Computed values

[HSE06 ΔSCF on r2SCAN geometries] amorphous InGaZnO4, In atom (with a share of the trapped electrons; neighbours O at 2.12, 2.13, 2.21 and 2.27 Å; nearest metal In at 2.83 Å; 1.78 Å from the defect) at an O vacancy with one H 3.5 Å away (charge -1; as H on metal; the missing O was bonded to 3 In and 1 Ga; the metals nearest to the vacant site are In at 1.6 Å, In at 1.8 Å, In at 2.2 Å, Zn at 3.5 Å and Ga at 3.6 Å) (remark: not checked against measurements; a learned potential made the glass; metals trap two of the electrons, and in HSE06 such forms are almost never as stable as charge +1; without the cell's charged background, about 0.2 eV higher per unit of positive charge): ΔBE(In 3d) relative to the In mean in the defect-free film = -0.13 eV
[r2SCAN ΔSCF] amorphous In-Ga-Zn-O (In:Ga:Zn = 2:1:3), In atom (with a share of the trapped electrons; neighbours O at 2.20, 2.28 and 2.45 Å; H at 2.43 Å; nearest metal Zn at 3.08 Å; 1.79 Å from the defect) at an O vacancy holding one H (charge -1; as H on metal; the missing O was bonded to 2 In, 1 Ga and 1 Zn; nearest metals In at 1.8 Å, In at 2.2 Å, Ga at 2.4 Å, Zn at 2.8 Å and Zn at 3.4 Å) (remark: not checked against measurements; a learned potential made the glass; it may ionize in a larger cell; metals trap two of the electrons, and in HSE06 such forms are almost never as stable as charge +1; includes a lasting rearrangement of the glass; without the cell's charged background, about 0.2 eV higher per unit of positive charge): ΔBE(In 3d) relative to the In mean in the defect-free film = -0.47 eV
[r2SCAN ΔSCF] amorphous In-Ga-Zn oxide (In:Ga:Zn = 3:1:1), In atom (neighbours O at 2.14, 2.17, 2.25, 2.25 and 2.28 Å; H at 1.84 Å; nearest metal Ga at 3.02 Å; 1.84 Å from the defect) at an O vacancy holding two H (charge +2; as one H on metal and a hydroxyl; the missing O was bonded to 4 In; nearest metals In at 2.1 Å, In at 2.5 Å, In at 2.6 Å, In at 3.1 Å and In at 3.7 Å) (remark: not checked against measurements; a learned potential made the glass; without the cell's charged background, about 0.2 eV higher per unit of positive charge): ΔBE(In 3d) relative to the In mean in the defect-free film = -0.05 eV
[r2SCAN ΔSCF] amorphous In-Ga-O with In:Ga = 3:1, In atom (with a share of the trapped electrons; neighbours O at 2.13, 2.20, 2.21, 2.25 and 2.33 Å; nearest metal In at 3.02 Å; 2.36 Å from the defect) at an O vacancy holding one H (charge -1; as H on metal; the missing O was bonded to 4 In; nearest metals In at 1.7 Å, In at 2.3 Å, In at 2.4 Å, In at 2.7 Å and In at 3.2 Å) (remark: not checked against measurements; a learned potential made the glass; it may ionize in a larger cell; metals trap two of the electrons, and in HSE06 such forms are almost never as stable as charge +1; without the cell's charged background, about 0.2 eV higher per unit of positive charge): ΔBE(In 3d) relative to the In mean in the defect-free film = -0.53 eV